Hf3Ru2Zn [P4/mmm] by r2SCAN => electrons per atom (filled shells, Hf 5d) 3.1, band centre from the Fermi level (filled shells, Hf 5d) -2.77 eV, electrons per atom (filled shells, Ru 4d) 7.3, band centre from the Fermi level (filled shells, Ru 4d) -2.98 eV, electrons per atom (filled shells, Zn 3d) 9.9, band centre from the Fermi level (filled shells, Zn 3d) -7.55 eV
La₂CuIn₈ [P4/mmm] by r2SCAN => electrons per atom (filled shells, La 5d) 2.5, band centre from the Fermi level (filled shells, La 5d) -2.27 eV, electrons per atom (filled shells, La 4f) 0.1, band centre from the Fermi level (filled shells, La 4f) -1.18 eV, electrons per atom (filled shells, Cu 3d) 9.7, band centre from the Fermi level (filled shells, Cu 3d) -3.44 eV
KHfS₃ [C2/c] by r2SCAN+rVV10 => electrons per atom (filled shells, K 3p) 6.0, band centre from the valence band top (filled shells, K 3p) -13.05 eV, electrons per atom (filled shells, Hf 5d) 2.6, electrons per atom (filled shells, S 3p) 4.7, band centre from the valence band top (filled shells, S 3p) -2.25 eV
(C₂H₁₀N₂)(C₄H₂O₄) [P-1] by r2SCAN+rVV10 => electrons per atom (filled shells, C 2p) 2.6, band centre from the valence band top (filled shells, C 2p) -4.96 eV, electrons per atom (filled shells, H 1s) 0.6, band centre from the valence band top (filled shells, H 1s) -5.95 eV, electrons per atom (filled shells, O 2p) 4.7, band centre from the valence band top (filled shells, O 2p) -2.39 eV
ZrNiSi2 [Immm] by r2SCAN => electrons per atom (filled shells, Zr 4d) 3.3, band centre from the Fermi level (filled shells, Zr 4d) -3.06 eV, electrons per atom (filled shells, Ni 3d) 8.9, band centre from the Fermi level (filled shells, Ni 3d) -3.29 eV, electrons per atom (filled shells, Si 3p) 2.9, band centre from the Fermi level (filled shells, Si 3p) -4.43 eV
NbCo4Cu [F-43m] by r2SCAN => electrons per atom (filled shells, Nb 4d) 4.5, band centre from the Fermi level (filled shells, Nb 4d) -2.98 eV, electrons per atom (filled shells, Co 3d) 7.8, band centre from the Fermi level (filled shells, Co 3d) -2.92 eV, electrons per atom (filled shells, Cu 3d) 9.7, band centre from the Fermi level (filled shells, Cu 3d) -3.11 eV
K₂Pb(BO₃)₂ [R-3m] by r2SCAN => electrons per atom (filled shells, K 3p) 6.0, band centre from the valence band top (filled shells, K 3p) -11.79 eV, electrons per atom (filled shells, Pb 6s) 0.8, band centre from the valence band top (filled shells, Pb 6s) -8.48 eV, electrons per atom (filled shells, Pb 6p) 1.0, band centre from the valence band top (filled shells, Pb 6p) -5.03 eV
PdAl₅ [I4/mcm] by r2SCAN => electrons per atom (filled shells, Pd 4d) 9.3, band centre from the Fermi level (filled shells, Pd 4d) -5.06 eV, electrons per atom (filled shells, Al 3p) 2.1, band centre from the Fermi level (filled shells, Al 3p) -4.03 eV
C₁₂H₁₈N₆O [C2/c] by r2SCAN+rVV10 => electrons per atom (filled shells, C 2p) 2.8, band centre from the valence band top (filled shells, C 2p) -5.32 eV, electrons per atom (filled shells, H 1s) 0.7, band centre from the valence band top (filled shells, H 1s) -5.77 eV, electrons per atom (filled shells, O 2p) 5.0, band centre from the valence band top (filled shells, O 2p) -3.54 eV
K₅Na₃Cl₈ [R-3m] by r2SCAN+rVV10 => electrons per atom (filled shells, K 3p) 6.0, band centre from the valence band top (filled shells, K 3p) -10.83 eV, electrons per atom (filled shells, Cl 3p) 5.8, band centre from the valence band top (filled shells, Cl 3p) -0.57 eV
GdMo₁₆O₄₄ [P1] by r2SCAN+U => electrons per atom (filled shells, O 2p) 4.8, band centre from the valence band top (filled shells, O 2p) -4.45 eV
Ca₂YbCu₂O₄Cl₂ [I4/mmm] by r2SCAN+U => electrons per atom (filled shells, O 2p) 5.1, band centre from the Fermi level (filled shells, O 2p) -4.29 eV, electrons per atom (filled shells, Cl 3p) 5.7, band centre from the Fermi level (filled shells, Cl 3p) -4.80 eV
Y₂Au₂GeSi [P-6m2] by r2SCAN => electrons per atom (filled shells, Y 4d) 2.0, band centre from the Fermi level (filled shells, Y 4d) -2.93 eV, electrons per atom (filled shells, Au 5d) 9.5, band centre from the Fermi level (filled shells, Au 5d) -5.67 eV, electrons per atom (filled shells, Ge 4s) 1.4, band centre from the Fermi level (filled shells, Ge 4s) -9.23 eV
Y₇Au₂Te₂ [Imm2] by r2SCAN => electrons per atom (filled shells, Y 4d) 2.1, band centre from the Fermi level (filled shells, Y 4d) -1.87 eV, electrons per atom (filled shells, Au 5d) 9.5, band centre from the Fermi level (filled shells, Au 5d) -5.23 eV, electrons per atom (filled shells, Te 5s) 1.6, band centre from the Fermi level (filled shells, Te 5s) -12.54 eV
PtSbS4 [C2/m] by r2SCAN+rVV10 => electrons per atom (filled shells, Pt 5d) 8.2, band centre from the Fermi level (filled shells, Pt 5d) -5.16 eV, electrons per atom (filled shells, Sb 5s) 1.7, band centre from the Fermi level (filled shells, Sb 5s) -9.85 eV, electrons per atom (filled shells, Sb 5p) 2.4, electrons per atom (filled shells, S 3p) 4.4
CaThB₈ [Cmmm] by r2SCAN => electrons per atom (filled shells, Th 6d) 2.4, band centre from the Fermi level (filled shells, Th 6d) -4.27 eV, electrons per atom (filled shells, Th 5f) 0.6, band centre from the Fermi level (filled shells, Th 5f) -2.65 eV, electrons per atom (filled shells, B 2p) 2.5, band centre from the Fermi level (filled shells, B 2p) -4.97 eV
tetragonal InTe [I4/mcm] by r2SCAN+rVV10 => electrons per atom (filled shells, In 5s) 1.5, band centre from the Fermi level (filled shells, In 5s) -4.89 eV, electrons per atom (filled shells, In 5p) 1.4, electrons per atom (filled shells, Te 5s) 1.7, band centre from the Fermi level (filled shells, Te 5s) -11.51 eV, electrons per atom (filled shells, Te 5p) 4.3
Sc₂HfZn₅ [I4/mmm] by r2SCAN => electrons per atom (filled shells, Sc 3d) 2.2, band centre from the Fermi level (filled shells, Sc 3d) -1.75 eV, electrons per atom (filled shells, Hf 5d) 4.0, band centre from the Fermi level (filled shells, Hf 5d) -2.42 eV, electrons per atom (filled shells, Zn 3d) 9.9, band centre from the Fermi level (filled shells, Zn 3d) -7.66 eV
C₁₃H₁₇NO₄ [P-1] by r2SCAN+rVV10 => electrons per atom (filled shells, N 2p) 3.8, band centre from the valence band top (filled shells, N 2p) -4.92 eV
NbV2Ga4 [I4/mmm] by r2SCAN => electrons per atom (filled shells, Ga 4p) 2.3, band centre from the Fermi level (filled shells, Ga 4p) -3.90 eV
SrNiSb [P6₃/mmc] by r2SCAN+rVV10 => electrons per atom (filled shells, Ni 3d) 9.0, band centre from the Fermi level (filled shells, Ni 3d) -1.27 eV, electrons per atom (filled shells, Sb 5s) 1.7, band centre from the Fermi level (filled shells, Sb 5s) -9.42 eV, electrons per atom (filled shells, Sb 5p) 4.3, band centre from the Fermi level (filled shells, Sb 5p) -2.63 eV
LaY₂Ni₂ [C2/c] by r2SCAN => electrons per atom (filled shells, La 5d) 2.7, band centre from the Fermi level (filled shells, La 5d) -1.74 eV, electrons per atom (filled shells, La 4f) 0.2, band centre from the Fermi level (filled shells, La 4f) -1.37 eV, electrons per atom (filled shells, Y 4d) 2.0, band centre from the Fermi level (filled shells, Y 4d) -1.68 eV
RbZn₂(BO₃)Cl₂ [R32] by r2SCAN => electrons per atom (filled shells, Rb 4p) 6.0, band centre from the valence band top (filled shells, Rb 4p) -8.80 eV, electrons per atom (filled shells, Zn 3d) 10, band centre from the valence band top (filled shells, Zn 3d) -4.13 eV, electrons per atom (filled shells, B 2p) 1.0, band centre from the valence band top (filled shells, B 2p) -4.40 eV
Ba₂CrO₄ [Pnma] by r2SCAN+U => electrons per atom (filled shells, Ba 5p) 5.9, band centre from the valence band top (filled shells, Ba 5p) -12.48 eV, electrons per atom (filled shells, Cr 3d) 4.0, band centre from the valence band top (filled shells, Cr 3d) -3.72 eV, electrons per atom (filled shells, O 2p) 5.0, band centre from the valence band top (filled shells, O 2p) -3.59 eV